Calculated properties

Task: estimate the r2SCAN result for CdZn4O5 [I4/mmm] (-2% biaxial strain in the (001) plane).
Answer: calculated band gap Eg 0.27 eV